First-principles data

## monoclinic GeO₈PbSi₂ (C2, no. 5)
PBEsol results
remark: doubtful
hole eff. mass (directional harmonic avg.): 4.410 m0

## rhombohedral C₅Si₃Ti₂ (R3m, no. 160), ε_biax = -2.4% in the (0001) plane
PBEsol results
hole eff. mass (directional harmonic avg.): 0.761 m0
ΔE vs. the undeformed cell: 18.52 meV atom⁻¹
direction-averaged in-plane stress σ_ip (positive for tension): -11.27 GPa

## rhombohedral GaO₃Sc (R3c, no. 161), -1% [0001] uniaxial strain
PBE results
remark: doubtful
hole eff. mass (directional harmonic avg.): 2.015 m0

## monoclinic As₂Se₃ (C2/m, no. 12)
LDA results
remark: doubtful: the k-points may have missed a band edge, or a crossing of bands
hole eff. mass (directional harmonic avg.): 0.216 m0

## tetragonal ClOY
PBE results
hole eff. mass (directional harmonic avg.): 0.972 m0

## niningerite (MgS), ε_biax = +2% in the (001) plane
PBE results
hole eff. mass (directional harmonic avg.): 0.527 m0

## monoclinic GeHf₃O₈ (P2/m, no. 10), external pressure of 3 GPa
PBEsol results
hole eff. mass (directional harmonic avg.): 1.738 m0

## tetragonal Al₂LaO₆Y (I4̄2m, no. 121), +1.6% [100] uniaxial strain
r2SCAN results
remark: doubtful
hole eff. mass (directional harmonic avg.): 1.096 m0

## rhombohedral AgCl₂Li (R3̄m, no. 166)
r2SCAN+rVV10 results
hole eff. mass (directional harmonic avg.): 1.028 m0

## rhombohedral BrCaMgP (R3m, no. 160)
GLLB-SC results
hole eff. mass (directional harmonic avg.): 0.632 m0

## cubic AgAsCl₆CsRb (F4̄3m, no. 216)
PBEsol results
hole eff. mass (directional harmonic avg.): 0.359 m0

## SnGeO4 (Pmn21)
mBJ results
hole eff. mass (directional harmonic avg.): 1.846 m0

## tetragonal AlO₄P (I4̄, no. 82), ε_biax = -2.25% in the (001) plane
r2SCAN results
remark: doubtful
hole eff. mass (directional harmonic avg.): 5.835 m0

## In4AsP3 (Cc)
mBJ results
hole eff. mass (directional harmonic avg.): 0.237 m0

## W2SSe3 (Pmn21), -1.5% biaxial strain in the (001) plane
LDA results
hole eff. mass (directional harmonic avg.): 0.871 m0

## γ-CuI (F-43m)
PBE+U results
hole eff. mass (directional harmonic avg.): 0.454 m0
Hill shear modulus: 12.62 GPa
Young's modulus E in the Hill approximation: 33.49 GPa
stiffness matrix element C11: 42.38 GPa
stiffness matrix element C12: 27.31 GPa
measured: hole mass 1.4 m_e (from emission band temperature shift, exciton-electron collision emission), C11 45.1 GPa (sphalerite), C12 30.7 GPa (sphalerite)

## CsKTeCl6 (F-43m), +1.5% biaxial strain in the (111) plane
vdW-DF-C09 results
hole eff. mass (directional harmonic avg.): 1.611 m0
ΔE vs. the undeformed cell: 1.745 meV atom⁻¹
direction-averaged in-plane stress σ_ip (positive for tension): 0.635 GPa

## monoclinic BaO₈P₂Sn (C2/m, no. 12), -4.5% [010] uniaxial strain
vdW-DF-C09 results
remark: doubtful
hole eff. mass (directional harmonic avg.): 1.855 m0

## tetragonal ordered AlAs₀.₅Sb₀.₅ (P4̄m2, no. 115), -3% [100] uniaxial strain
r2SCAN results
hole eff. mass (directional harmonic avg.): 0.226 m0
ΔE vs. the undeformed cell: 7.709 meV atom⁻¹
applied uniaxial stress (σ > 0 for tension): -3.194 GPa

## rhombohedral GaInO₃ (R3c, no. 161), ε_biax = +1% in the (101̄0) plane
PBEsol results
remark: doubtful
hole eff. mass (directional harmonic avg.): 1.481 m0

## hexagonal ordered W₀.₅Mo₀.₅SSe (P6̄m2, no. 187), +1% axial strain along [11̄00] at fixed cross-section
LDA results
hole eff. mass (directional harmonic avg.): 0.698 m0
ΔE vs. the undeformed cell: 1.298 meV atom⁻¹
applied uniaxial stress (σ > 0 for tension): 2.255 GPa

## Na2TaNbO6 (R-3)
r2SCAN results
remark: doubtful
hole eff. mass (directional harmonic avg.): 3.556 m0

## orthorhombic ordered Ba₀.₅Sr₀.₅Zr₀.₅Ti₀.₅O₃ (Pmm2, no. 25), +1.5% [001] uniaxial strain
PBEsol results
remark: doubtful
hole eff. mass (directional harmonic avg.): 1.288 m0

## rhombohedral CdPbSe₂ (R3̄m, no. 166)
r2SCAN results
hole eff. mass (directional harmonic avg.): 0.483 m0

## h-BN (P63/mmc), -2% uniaxial strain along [11-20]
LDA results
remark: doubtful
hole eff. mass (directional harmonic avg.): 0.918 m0

## tetragonal Ca₂O₆SiTi (P4/mmm, no. 123), +1% [110] uniaxial strain
PBE results
hole eff. mass (directional harmonic avg.): 1.087 m0

## monoclinic ordered Ga₀.₇₅Al₀.₂₅P₀.₇₅As₀.₂₅ (Cm, no. 8), ε_biax = -1.5% in the (001) plane
PBE results
hole eff. mass (directional harmonic avg.): 0.214 m0
ΔE vs. the undeformed cell: 4.663 meV atom⁻¹
direction-averaged in-plane stress σ_ip (positive for tension): -2.264 GPa

## rhombohedral BiLi₂NbO₆ (R3, no. 146)
PBE results
remark: doubtful
hole eff. mass (directional harmonic avg.): 2.554 m0

## trigonal ordered In₀.₇₅Ga₀.₂₅Te (P3m1, no. 156)
r2SCAN+D3(BJ) results
hole eff. mass (directional harmonic avg.): 0.191 m0

## Ge2ZrTiO6 (I4mm)
WC results
hole eff. mass (directional harmonic avg.): 0.614 m0

## orthorhombic AgCu₃O₂ (Cmce, no. 64), +2% biaxial strain parallel to (001), zero out-of-plane strain
r2SCAN+D3(BJ) results
hole eff. mass (directional harmonic avg.): 0.607 m0

## monoclinic ordered Cd₀.₇₅Hg₀.₂₅S₀.₇₅Se₀.₂₅ (Pm, no. 6)
PBE+D3 results
hole eff. mass (directional harmonic avg.): 0.214 m0